{"formula": "Tl2TeO6", "sg": "P321", "xc": "DFT-r2SCAN", "heat of formation [eV per atom]": -0.96}